{"formula": "rhombohedral TlNa₂PBr₆", "sg": "R3̄", "xc": "MACE-MPA-0 (machine-learned potential)", "E_form [eV per atom]": -1.04}
{"formula": "orthorhombic Ag₆Sc₃Y", "sg": "Amm2", "xc": "DFT-PBEsol", "atomic volume [Å³ per atom]": 19.4}
{"formula": "TaP", "sg": "I41md", "xc": "DFT-PBEsol", "minimum optical phonon frequency ω_min at the Γ point (imaginary modes negative) [1/cm]": 144.0}
{"formula": "rhombohedral RhNaS₂", "sg": "R3̄m", "xc": "DFT-PBEsol", "calculated bandgap energy [eV]": 0.79}
{"formula": "Ti3MoCuNi", "sg": "I4/mmm", "case": "+1% biaxial strain in the (110) plane", "xc": "DFT-PBEsol", "atomic volume [Å³ per atom]": 14.3}
{"formula": "rock-salt TiN", "case": "+3.6% shear deformation between [001] and [110]", "xc": "DFT (r2SCAN)", "density of states within about 0.2 eV of the Fermi energy [states/eV per atom]": 0.406, "Fermi-surface average of v_F [10⁵ m/s]": 7.225, "polarization-averaged intraband plasma energy [eV]": 7.844, "direction-averaged ρλ [10⁻¹⁶ Ω m²]": 6.001, "elastic strain energy [meV/atom]": 7.041, "τ_shear [GPa]": 6.444, "measured": "unstrained TiN (Fm-3m): plasma energy 7 eV"}
{"formula": "orthorhombic ordered Ge₀.₇₅Si₀.₂₅", "sg": "Pmma", "case": "-1.5% biaxial strain parallel to (010)", "xc": "vdW-DF3-opt2", "atomic volume [Å³ per atom]": 21.8}
{"formula": "tetragonal Pd₂YLa", "sg": "P4/mmm", "case": "keeping the LaYAg₂ lattice", "xc": "DFT (r2SCAN)", "ρλ perpendicular to the c-axis [10⁻¹⁶ Ω m²]": 10.70, "product of resistivity and electron mean free path along the c direction [10⁻¹⁶ Ω m²]": 11.92}